At the optB88-vdW//rev-vdW-DF2 level, CHOH adsorbed on Si/Ti-terminated C54-TiSi2(131) (axes a < b < c) (remark: the same calculation in rev-vdW-DF2 missed its lab check) shows an E_f [CH4(g)/H2O(g)/H2(g) reference] of 0.92 eV. At the r2SCAN with HSE06 band edges level, interstitial Ta in InAlP2 (P-4m2) (remark: a lower state may be missing; a charge may not be stable; a further charge may be stable) shows a lowest charge state that is stable of -1 e. At the r2SCAN+rVV10 level, a neutral Zn atom on In's site in clean InN(0001) with a 2×2 In-adatom reconstruction (surface supercell of 1.30 nm²) (remark: this method missed its lab check; the polar slab has an unscreened field; the reference's carrier lies at the surface, so it depends on that one's depth) shows a layer-5-to-adatom-position segregation energy, negative if favored of -0.10 eV, a segregation energy E(threefold top-layer site) − E(atomic layer 5) of -0.74 eV and a segregation energy from the fifth to the third atomic layer (negative if favorable) of -0.24 eV. At the rev-vdW-DF2 level, adsorbed AlCl on θ-CuAl2(101) with mixed Al/Cu termination shows a shortest adsorbate-to-substrate Al–Cu bond distance of 2.52 Å, a shortest bond from adsorbate Al to surface Al of 2.74 Å and an Al–Cl bond length in the adsorbate of 2.14 Å. At the r2SCAN on HSE06 geometries level, a Cu–S defect pair (CuZn–SO) in wurtzite zinc oxide (charge 0, spin 1/2, about Cs symmetry, nucleus: O with 1 Cu at 1.91 Å and 3 Zn at 1.96 to 1.98 Å, 1.91 Å from the atom with the most spin, mean of 2 alike) shows a ¹⁷O quadrupolar coupling constant C_Q of 0.79 MHz and a spin density integrated over the atom's Voronoi cell of 0.086 electrons. At the LAK on r2SCAN geometries level, a Ga atom (bonded to 4 O; 2.83 Å from the defect) at interstitial H (charge +1; as a hydroxyl; nearest metals In at 2.5 Å, In at 2.6 Å, In at 2.6 Å, In at 2.7 Å and Ga at 2.8 Å) in amorphous InGaZnO_x (In/Ga/Zn molar ratio 4/1/1) (remark: such values missed their lab check; a learned potential made the glass) shows a ⁷¹Ga quadrupole coupling C_Q (eQV_zz/h) of -7.5 MHz. According to rev-vdW-DF2, H2O(ads) on Ru(0001) at a preadsorbed hfac coverage of 1.3 nm⁻² (1.59 nm² cell, hfac: hexafluoroacetylacetonate) (remark: this method missed its lab check on clean surfaces; the clean surface's cell may differ in width) has an adsorption energy difference from the bare surface (positive if weaker) of -0.58 eV. According to RPBE//rev-vdW-DF2, TiF4* on Al-terminated Al3Ti(110) precovered by CH3* at 7.1 nm⁻² (A = 1.4 nm²) (remark: the layer has a lower arrangement that the search missed; the search may have missed a lower arrangement of the layer; the layer is metastable; a rough estimate, and no saddle) has an E_pen through the adlayer (relative to the gas phase) of 1.91 eV. According to r2SCAN, a F–Si defect pair (FO–SiGe) in quartz-type germanium dioxide (charge +1, C1 symmetry, local vibrational mode: the 6th highest of 9, in a phonon gap) has a fractional contribution of the defect's fluorine atom to the kinetic energy of the mode of 0.06 and a proportion of the vibrational mode's kinetic energy carried by an O neighbour 1.62 Å away from the Si of the defect (3rd greatest share of 3 such neighbours) of 0.05. At the r2SCAN+rVV10 on rev-vdW-DF2 geometries level, an ordered monolayer of the carboxylic acid C19H38O2 (R-COOH → RCOO* + ½ H2, R = octadecyl) on bare CoSi2(111), ending in a Si-Co-Si trilayer (coverage 4.1 molecules nm⁻², 2 per surface cell) (remark: this kind of calculation missed its lab check; such changes were mostly too negative) shows a work function change upon coating of -2.74 eV. According to optB88-vdW on rev-vdW-DF2 geometries, an ordered monolayer of the thiol C6HF5S (R-SH → RS* + ½ H2, R = pentafluorophenyl) on clean Ir(111) (coverage 2.62 molecules nm⁻², 1 per surface cell) (remark: not checked against measurements; a thicker slab probably binds a little more strongly; a ring has leant over, and binds through its carbons) has a reaction energy per molecule relative to the uncoated surface and gas-phase molecules (negative = favorable) of -2.02 eV. According to PBEsol (partly with r2SCAN force constants) + T-matrix and Boltzmann transport, C-site Na (NaC) in 4H-silicon carbide (P6_3mc, No. 186) (4H, h-site C, charge +2, 1 unpaired electron, Na relaxed away from the site like an interstitial beside a vacancy, defect density 1e20 cm⁻³, without scattering by free carriers) (remark: the same calculation in r2SCAN missed its lab check on dopants that give free carriers; the defect's scattering is probably a little low; leaves out scattering by the defect's spin or reorientation; from a small supercell, whose images affect the defect strongly; rough, as a distortion around the defect is nearly unstable; sensitive to a small gap between the defect's levels) has a mode-averaged phonon-defect scattering rate at ν = 2 THz of 3.0 ns⁻¹, a mode-averaged phonon-defect scattering rate at ν = 3 THz of 340 ns⁻¹, a mode-averaged phonon-defect scattering rate at ν = 4 THz of 45 ns⁻¹, a mode-averaged phonon-defect scattering rate at ν = 6 THz of 86 ns⁻¹, a mode-averaged phonon-defect scattering rate at ν = 8 THz of 140 ns⁻¹ and a mode-averaged phonon-defect scattering rate at ν = 12 THz of 150 ns⁻¹.